Q: What does r²SCAN give for Cs2LaInI6 (space group No. 123)?
A: The ΔEf is -1.62 eV per atom.

Task: estimate the PBEsol+SOC result for GdCuOSe (space group No. 129).
Answer: net spin moment 1.74 μ_B/atom

Q: What does PBEsol give for Cd5ZnS3Se3 (space group P3m1)?
A: The ΔEf is -0.58 eV per atom.

Task: estimate the HSE06 result for W3Au (space group No. 223) (+0.8% uniaxial strain along [111]) (remark: doubtful).
Answer: DOS within ~0.2 eV of EF 0.627 states/eV per atom

Q: What does r²SCAN give for LiZrPdAl (space group No. 129)?
A: The ρ is 5.916 g/cm3 and the mean nearest-neighbour distance is 2.761 Å.

Task: estimate the r²SCAN result for IrRhZnAl (space group No. 215).
Answer: DOS within ~0.4 eV of EF 0.274 states/eV per atom and relative energy E_rel (reference: F-43m ordering) -6.069 meV per atom

Task: estimate the SCAN+rVV10 result for MgAu8 (space group I4/mmm) (remark: doubtful: it includes the strain energy of another functional's geometry).
Answer: ΔEf -0.21 eV per atom

Q: What does r²SCAN give for Ni2PdIn2 (space group P3m1) (on the lattice of Ni2CuIn2)?
A: The calculated band gap Eg is 0.00 eV.

Q: What does vdW-DF-C09 give for SbB2NAs2 (space group Imm2) (at 3 GPa)?
A: The DOS within ~0.2 eV of EF is 0.234 states/eV per atom.

Task: estimate the HSE06+D3 result for Mo3Se4Te2 (space group No. 156).
Answer: calculated band gap Eg 0.91 eV

Q: What does optB86b-vdW give for Au3Ga (space group No. 71)?
A: The DOS within ~0.2 eV of EF is 0.231 states/eV per atom and the average band velocity magnitude at EF is 8.429 10⁵ m/s.

Task: estimate the PET-OMat-S (machine-learned potential) result for CePt4In (space group No. 216) (-1% biaxial strain in the (001) plane).
Answer: strain energy 2.371 meV per atom and mean biaxial stress (tension positive) -2.054 GPa